Simulation summary

Formula	System	Theory	Remark	Transition-state energy relative to the gas-phase reactant [eV]
reaction Ru(EtCp)(dmpd)* → Ru(cyclo[C(CHCH3)CHCHCHCH])(dmpd)* + H* on Ru(0001) precovered with 1.3 dmpd per nm²	1.59 nm² cell, dmpd: 2,4-dimethylpentadienyl	rev-vdW-DF2	this method missed its lab check on clean surfaces' barriers; any barrier to entering the layer is left out	-0.64